Calculated properties

Cl-substituted cubic ZnS (F-43m) ([Cl] = 4.0×10²⁰ cm⁻³, 1.56% of S sites) (periodic array of neutral dopants, at the undoped r2SCAN lattice, no spin-orbit coupling) was studied in DFT-r2SCAN (remark: not checked against measurements), where its shift of the valence band edge on doping (aligned at the host's cores) equals -0.023 eV, its spectral weight kept by the valence band edge equals 97 %, its share of the valence band edge on Cl equals 0.2 %, its shift of the conduction band edge on doping (aligned at the host's cores) equals -0.055 eV, its spectral weight kept by the conduction band edge equals 99 % and its share of the conduction band edge on Cl equals 1.0 %.